DFT-r2SCAN gives the Sn_Ge-Li_i associate in alpha-germanium (at the measured lattice, charge +1, atom: Ge with 3 Ge at 2.43 to 2.47 Å, 1 Li at 2.56 Å and 1 Sn at 2.63 Å, 2.6 Å from the defect) a net Bader charge on Ge in the ground state of -0.23 e and a Bader charge difference Δq of Ge (defective minus pristine crystal) of -0.23 e.